crystal, case, theory, remark, result
MoO2I* → MoO2* + I* on the Si-terminated Mo3Si(110) surface, -, optB88-vdW//rev-vdW-DF2, the same calculation in rev-vdW-DF2 missed its lab check; the saddle is mainly another motion than the bond's breaking, activation energy (E_a) relative to the adsorbed reactant state 0.43 eV
monoclinic HfO2, "F_i–H_i pair, charge 0, atom: Hf with 7 O at 2.05 to 2.35 Å and 1 F at 2.31 Å, 2.3 Å from the defect", HSE06 ΔSCF on r2SCAN geometries, "such values missed their lab check, which had only other elements; the frozen core may make Hf's shifts 10 to 20% too large", Hf 4f binding energy shift with respect to the pristine bulk 0.35 eV
reaction Si(CH3)2(N(C(CH3)(NCH3))(CH3))* → Si(CH3)(N(C(CH3)(NCH3))(CH3))* + CH3* on Cu(111), -, rev-vdW-DF2, not checked against measurements, "energy change of the surface reaction, each species adsorbed on its own 0.96 eV"
"2×1-reconstructed Si(001), otherwise H-terminated", "reaction SiH2Cl2(g) → SiH2Cl* + Cl* (dissociative adsorption) at the two atoms of one dimer (bare Si and bare Si), 2.36 nm² cell", r2SCAN+rVV10, -, bond distance of the new Si-Si bond in the product state 2.33 Å; product-state bond length of the newly formed Cl–Si bond 2.09 Å
reaction of the SiGe model cluster Si(GeH3)(OH)2-GeH3 with HF2⁻ and NH4⁺ in water that breaks the Si–Ge bond, "3 further explicit waters, etchant at 1 mol/L, its parts already together, associative path", LC-ωPBE-D3(BJ)/SMD//B3LYP-D4, this method missed its lab check, "product-complex free energy at 25 °C, referenced to the free reactants -79.9 kJ mol⁻¹"
the gas-phase dissociation TiCl(OEt) → TiCl + OEt, -, ωB97M-V//ωB97X-D3(BJ), "not checked against measurements; unsure, as CCSD(T) disagrees; a structure keeps a stray imaginary mode", BDE at 0 K 4.72 eV
"SiH2Cl adsorbed on the Si-precovered (2.6 nm⁻²), Ni/Si-terminated (111) surface of NiSi", 1.16 nm² cell, optB88-vdW//rev-vdW-DF2, the same calculation in rev-vdW-DF2 missed its lab check on clean surfaces, "reaction energy to form it from the gases SiH4, HCl and H2 -1.53 eV; weakening of adsorption relative to the clean surface (positive if weaker) 0.30 eV"
low-density amorphous structure of InGaZnO4 at 4.75 grams per cubic centimetre, "O atom (neighbours In at 2.08 Å (which has 4 O), In at 2.10 Å (5 O), In at 2.23 Å (5 O), In at 2.56 Å (6 O)), defect-free, quenched sample 1", HSE06 ΔSCF on r2SCAN geometries, not checked against measurements; a learned potential made the glass, XPS chemical shift ΔE_b of the O 1s level relative to its mean in the defect-free film -0.05 eV
amorphous In-Ga-Zn-O (In:Ga:Zn = 4:2:3), "O atom (bonded to 1 In, 1 Ga and 2 Zn at 1.91 to 2.25 Å), defect-free, quenched sample 6", r²SCAN, such values missed their lab check; a learned potential made the glass, oxygen-17 quadrupolar coupling C_Q -2.63 MHz; asymmetry parameter η of the electric field gradient tensor 0.15
"methylated amorphous SiO2 as a model for SiOCH, with 2.8 Si–CH3 nm⁻² and 1.4 OH nm⁻²", "reaction BuCHCH2 → C6H12(CH3)* (in which the surface's Si-C bond parts, with what it took from the surface in brackets; BuCHCH2 = 1-hexene), 1.45 nm² cell", r2SCAN+rVV10, one patch of a glass that a learned potential made; the slab may have a lower form, d_TS(C–Si) of the bond formed in the reaction 2.06 Å; C-C separation at the saddle point (bond formed in the reaction) 2.18 Å; d_TS(Si–C) of the bond cleaved in the reaction 2.22 Å; lower bound on the imaginary frequency of the transition state 709 cm^-1
yttrium- and titanium-doped Pca2_1 ZrO2 with the two dopants on 6.25% and 3.12% of the cation sites respectively and 1.56% of the O sites vacant for charge compensation, "stress-free, one quasi-random Zr29Y2TiO63 cell", DFT-LDA, not checked against measurements, direction-averaged optical permittivity 5.45
gas-phase CO⁺ formation via e⁻ + Mo(CO)(PH3) → Mo(PH3) + CO⁺ + 2e⁻, -, r2SCAN-D4//ωB97X-D3(BJ), "not checked against measurements; a ground state's spin is unsure; a species has a lower, rearranged form; the neutral has a lower form", thermochemical onset at 0 K 15.42 eV
4H-SiC (P63mc) doped with 7.6×10²⁰ cm⁻³ Al (1.56% of the Si sublattice), "periodic array of neutral dopants, site beside 4 C (hexagonal), at the undoped r2SCAN lattice, site symmetry 3m, no spin-orbit coupling", r²SCAN, "the same calculation in HSE06 missed its lab check; another form is close in energy, and other methods may prefer it", "calculated hole-induced band gap change in the pristine host (jellium model, equal carrier density) 0.019 eV; hole optical mass in the jellium-doped pure host at equal carrier density 1.11 m_0; unscreened plasma frequency ħω_p (undoped host, same hole density, compensating jellium) 0.971 eV"
gas-phase OH⁺ formation via e⁻ + AlH2(OH) → AlH2 + OH⁺ + 2e⁻, -, CCSD(T)//ωB97X-D3(BJ), not checked against measurements, thermochemical onset at 0 K 18.51 eV
4H-SiC(0001) surface with one OH bonded to each topmost Si atom, "surface O atom (bonded to H and Si, and to Al of the adsorbate; donating an H bond to O; 0.1 Å above the adsorbate-free surface's top heavy atom) beside intact adsorbed AlEt3, coverage 1.02 per nm²", r2SCAN ΔSCF on r2SCAN+rVV10 geometries, "its lab check passed, but had no case like this; an idealized termination", "E_B(O 1s) (adsorbate-free surface E_vac = 0, calibrated to one experimental line) 537.27 eV"
amorphous In-Ga-Zn-O (In:Ga:Zn = 5:1:3), "O atom (bonded to 1 Ga and 2 Zn at 1.86 to 1.94 Å), defect-free, quenched sample 2", LAK on r2SCAN geometries, such values missed their lab check; a learned potential made the glass, oxygen-17 quadrupolar coupling C_Q 4.78 MHz
O(2×1)/Mo(110) with threefold-hollow adsorption at θ_O = 0.5, "F atom (bonded to 2 Mo of the surface; F-surface Mo 2.09 to 2.12 Å; one of 2 alike) of reacted NF3 (split into N (on Mo) and 3 × F (on Mo)), coverage 0.89 per nm²", r2SCAN+rVV10, other products may be lower, vertical offset Δz from the highest non-H atom of the pre-adsorption surface 0.5 Å
clean Ru(0001) surface, "reaction MoCl5 → MoCl4* + Cl* at a full inhibitor layer of bis(dimethylamino)dimethylsilane (bound by SiMe2(NMe2)2 → SiC6H17N2* + ½ H2; 1.9 per nm²), 1.57 nm² cell, gas at 10 Pa", transition-state theory on rev-vdW-DF2//r2SCAN+rVV10, "not checked against measurements; an unconfirmed saddle; the adsorbed precursor is ionized, so this holds only at about one per cell; the inhibitors move aside, over an unknown barrier; with estimated vibrations", "log10 of the site-normalized net reaction rate in s⁻¹ at 250 °C, with competing channels neglected 4.1; log10 of the site-normalized net reaction rate in s⁻¹ at 400 °C, with competing channels neglected 4.1; log10 of the site-normalized net reaction rate in s⁻¹ at 550 °C, with competing channels neglected 4.0"
symmetric Σ5 [001] tilt grain boundary on the (310) plane of CsCl-type NiAl containing Si in place of Ni, 3.86 solute atoms per nm², PBEsol + Landauer transport, the same calculation in r2SCAN missed its lab check on pure metals' clean boundaries; the solute changed the boundary's structure; may not be converged, solute-induced increase in specific grain boundary resistance 0.576 fΩ m²; areal resistance 1.13 fΩ m²; electron reflection coefficient R (mean) 53.2 %; G/A (Landauer) 0.4704 ×10¹⁵ S/m²
CH3CCH(ads) → CH2CCH(ads) + H(ads) on TiN(100) with mixed N/Ti termination, -, harmonic transition-state theory on rev-vdW-DF2, this method missed its lab check on barriers, "log10(k_1/s⁻¹), forward step, T = 200 °C 3.6; log10(k_1/s⁻¹), forward step, T = 300 °C 5.4; log10(k_1/s⁻¹), forward step, T = 400 °C 6.7; log10 of the reverse reaction rate per site in s⁻¹ at unit coverages and 300 °C 4.8; log10 of the reaction probability per gas-surface collision at 300 °C -6.8"
c-In2O3, "point defect F_i, charge 0, spin 1/2, about C1 symmetry, nucleus: In with 5 O at 2.11 to 2.21 Å and 1 F at 2.12 Å, 3.16 Å from the atom with the most spin", PBEsol on HSE06 geometries, the isotropic part lacks core polarization, isotropic hyperfine coupling constant a_iso for ¹¹⁵In -7.22 MHz; b(¹¹⁵In) (A∥ = a + 2b) -0.29 MHz
the gas-phase reaction ZrCp2Cl2 → ZrCpCl2 + Cp, -, PBE0-D3(BJ), -, "shortest Zr–C bond distance to the departing ligand in the reactant 2.493 Å; longest Zr–C distance to the leaving group in the reactant 2.534 Å; total bond order to the leaving ligand (Wiberg-Mayer analysis) 1.29; q_Bader(LG), reactant (LG = leaving group) -0.42 e; electronic bond dissociation energy without fragment relaxation 464 kJ mol⁻¹"
"surface reaction CH2NH_ads → CH2_ads + NH_ads on RuAl(100), Al termination", -, optB88-vdW//rev-vdW-DF2, the same calculation in rev-vdW-DF2 missed its lab check, activation energy (E_a) relative to the adsorbed reactant state 1.34 eV; E_TS − E(gas-phase reactant) -0.48 eV
C49 Si2Zr, "(111) top surface, current in that plane and perpendicular to [10-1], single crystal with fully diffuse surfaces", r2SCAN + a Boltzmann size-effect model, not checked against measurements; its bulk resistivity comes from a calculation that missed its lab check, electrical resistivity as a 5 nm thin film at 295 K 75.0 μΩ-cm; electrical resistivity as a 10 nm thin film at 295 K 55.0 μΩ-cm; electrical resistivity as a 20 nm thin film at 295 K 43.9 μΩ-cm